DFT results

compound	functional	remark	Em^vac along [1-10] for Ir [eV]	Em^vac along [11-4] for Ir [eV]	Ir SIA migration energy along [1-10] [eV]	Ir SIA migration energy along [11-4] [eV]
self-diffusion along the Σ9 (221) symmetric [1-10] tilt boundary of an fcc Ir bicrystal	DFT-PBEsol	the same calculation in r2SCAN missed its lab check	1.41	1.47	1.58	1.97